* pristine tantalum (110) substrate, surface Ta atom (bonded to H and 10 Ta, and to C and Al of the adsorbate; 0.1 Å above the adsorbate-free surface's top heavy atom) beside reacted AlMe2Cl (split into C2H5Al (on Ta), H (on Ta) and Cl (on Ta)), areal coverage of 0.81 per square nanometer: r²SCAN+rVV10 (remark: other products may be lower) d_Ta-H 2.23 Å, smallest bonded Ta–Ta distance 2.79 Å, largest bonded Ta–Ta distance 3.40 Å, Ta–C(ads) bond length 2.12 Å, Ta–Al(ads) bond length 2.70 Å